Computed values

When the (10-10) HfTa2C3 surface (P-3m1, no. 164) (8.3 Å slab) is calculated with PBEsol, the specific surface energy is 4.07 J/m2. When Sn3Si2CGe4 (Imm2, no. 44) is calculated with PET-OMat-S (machine-learned potential), the K0 is 62 GPa. We ran PBEsol on GeSi3C3Sn (P3m1, no. 156) and found that its unit cell dimension a is 3.348 Å, its c-axis length is 11.50 Å, its ρ is 4.635 g/cm3, its mean NN distance is 1.988 Å and its closest atom–atom distance is 1.865 Å. We ran GFN1-xTB (tight binding) on B12P6As3Bi2Sb (Pm, no. 6) and found that its average volume per atom is 13.7 Å3/atom. We ran PBEsol on the (11-20) Rb2O surface (R-3m, no. 166) (10.7 Å slab) (remark: doubtful: it includes the strain energy of another functional's geometry) and found that its specific surface energy is 0.27 J/m2. We ran PBEsol on a slab cut parallel to the (111) plane of ThTl3 (≈11 Å thick, Th → Y substitution at the outermost Th sites) and found that its mean NN distance is 3.220 Å, its z_max − z_min of the atomic positions is 8.508 Å and its distance from a substituted site to the nearest host atom in the film is 3.146 Å. When a freestanding sheet of AlCl3 (C2/m, no. 12) (1-layer) is calculated with LDA (VWN), the calculated electronic band gap is 5.42 eV. We ran r2SCAN+D3(BJ)-ATM on a neutral H interstitial in SnTi2O6 (C2) (36-atom cell) and found that its M_tot per cell is 1 μB and its maximum site-projected spin moment is 0.130 μB. When CdZnGa4O8 (C2/m) is calculated with MACE-MPA-0 (machine-learned potential), the ΔHf is -1.76 eV per atom. When the point defect Si_Al (site 2 of 4) in Al4Se3S (P3m1, no. 156) (1 out of 16) is calculated with PBE0, the calculated energy separation between the highest filled and lowest empty states is 0.000 eV. When a neutral Se vacancy in Zn2SSe (P-4m2) (under -1% of biaxial strain in the (001) plane, 32-atom cell, from the pure elements) is calculated with MACE-MPA-0 (machine-learned potential), the defect formation enthalpy ΔHf is 3.36 eV. When the (001) rock-salt InAs surface (14.1 Å slab) is calculated with PBE+D3(BJ), the near-Fermi-level density of states (DOS, window half-width ≈ 0.2 eV) is 0.593 states/eV per atom. When the point defect Al_Si (site 1 of 10) in SnGeSi10 (Cm, no. 8) (1 out of 30) is calculated with r2SCAN, the unit cell dimension a is 14.58 Å, the unit cell dimension b is 3.901 Å, the c-axis length is 9.415 Å, the mean dopant-site bond length (CN = 4) is 2.432 Å and the atomic volume change ΔΩ/Ω0 is 0.540 %. When ScInN2 (R-3m, no. 166) is calculated with PBE, the ΔHf is -0.77 eV per atom. We ran LAK on PtGa2 (I4/mmm) (under -0.8% of biaxial strain in the (001) plane) and found that its near-Fermi-level density of states (DOS, window half-width ≈ 0.4 eV) is 0.361 states/eV per atom. Experiment gives undoped LiBr (rock salt, Fm-3m) a band gap of 7.6 eV (mostly low-temperature values). We ran PBE on the point defect Mn_Li in rock-salt LiBr (x_Mn = 12.5%) (remark: doubtful: the moment doesn't fit the electron count, so bands are partly filled on this k-mesh) and found that its calculated widest band gap in the vicinity of the Fermi level is 1.872 eV and its calculated energy separation between the highest filled and lowest empty states is 0.000 eV.